Calculations on the (010) surface of Ca3Pd2Au in Cmmm (7.4 Å film) with r2SCAN yield a mean NN distance of 2.981 Å, a vertical distance between the film's topmost and bottommost nuclei of 5.181 Å and a separation of the closest pair of atoms of 2.879 Å.
Calculations on a (010) slab of Br3 K1 Tl2 in Immm (13.1 Å film) with HSE06 yield a mean NN distance of 3.214 Å, a vertical distance between the film's topmost and bottommost nuclei of 10.07 Å and a separation of the closest pair of atoms of 3.167 Å.
With r2SCAN, we obtain for a (11-20) slab of MAX-phase Nb2GaC (4.7 Å film) a mean NN distance of 2.256 Å, a vertical distance between the film's topmost and bottommost nuclei of 2.978 Å and a separation of the closest pair of atoms of 2.060 Å.
Calculations on a (110) slab of ordered Mg0.5Zn0.5Pd in P4/mmm (6.2 Å film) with r2SCAN yield a mean NN distance of 2.621 Å, a vertical distance between the film's topmost and bottommost nuclei of 4.467 Å and a separation of the closest pair of atoms of 2.525 Å.